First-principles data

Zr2AlSi (Amm2) / r2SCAN / G-modulus 80 GPa / modulus of elasticity in tension 199 GPa
VYO$_{4}$ (#63) / r2SCAN / G-modulus 36 GPa / modulus of elasticity in tension 93 GPa; vs experiment: VYO4 (I41/amd): Young's modulus 133 GPa
CsAsTe$_{2}$ (#14) / r2SCAN+rVV10 / G-modulus 8 GPa / modulus of elasticity in tension 21 GPa
GaIr$_{2}$CaSi (#129) / r2SCAN / G-modulus 59 GPa / modulus of elasticity in tension 156 GPa
Fe$_{7}$Re$_{2}$ (#164) / r2SCAN / G-modulus 112 GPa / modulus of elasticity in tension 289 GPa
GeSb$_{4}$Se$_{4}$ (#164) / r2SCAN+rVV10 / G-modulus 22 GPa / modulus of elasticity in tension 55 GPa
NiZrSi (#62) / r2SCAN+rVV10 / G-modulus 110 GPa / modulus of elasticity in tension 273 GPa
Mg2Ti7O15 (P21/m) / r2SCAN / G-modulus 75 GPa / modulus of elasticity in tension 199 GPa
Cu5Au6In (P2/m) / r2SCAN / G-modulus 22 GPa / modulus of elasticity in tension 63 GPa
Hg$_{3}$Mg$_{3}$Sc$_{2}$ (#193) / r2SCAN / G-modulus 27 GPa / modulus of elasticity in tension 69 GPa
DyCuOSe (P4/nmm) / r2SCAN / G-modulus 41 GPa / modulus of elasticity in tension 108 GPa
Ag18CoN6Se5O18 (P3) / r2SCAN / G-modulus 10 GPa / modulus of elasticity in tension 30 GPa
Al$_{5}$Co$_{6}$Mn (#164) / r2SCAN / G-modulus 113 GPa / modulus of elasticity in tension 282 GPa
CuCd2GaS4 (Pmn21) / r2SCAN / G-modulus 24 GPa / modulus of elasticity in tension 65 GPa
Sr3Al3Si2 (Cmcm) / r2SCAN / G-modulus 34 GPa / modulus of elasticity in tension 83 GPa
Sr$_{4}$BaO$_{5}$ (#12) / r2SCAN+U / G-modulus 53 GPa / modulus of elasticity in tension 133 GPa
SnCu$_{2}$Li (#194) / r2SCAN / G-modulus 50 GPa / modulus of elasticity in tension 125 GPa
GaBiSe (#62) / r2SCAN+rVV10 / G-modulus 22 GPa / modulus of elasticity in tension 54 GPa
tetragonal Nb$_{5}$Ge$_{3}$ / r2SCAN / G-modulus 103 GPa / modulus of elasticity in tension 261 GPa
K$_{2}$Ni$_{2}$C$_{12}$O$_{12}$·2H$_{2}$O (#14) / r2SCAN / G-modulus 24 GPa / modulus of elasticity in tension 64 GPa
FeBi$_{17}$Y$_{6}$O$_{36}$ (#1) / r2SCAN / G-modulus 27 GPa / modulus of elasticity in tension 71 GPa
Li2TcF6 (P42/mnm) / r2SCAN+rVV10 / G-modulus 29 GPa / modulus of elasticity in tension 74 GPa
Ni$_{4}$Dy$_{3}$Si$_{4}$ (#71) / r2SCAN / G-modulus 86 GPa / modulus of elasticity in tension 212 GPa
Y6Rh2C (P21/c) / r2SCAN / G-modulus 27 GPa / modulus of elasticity in tension 70 GPa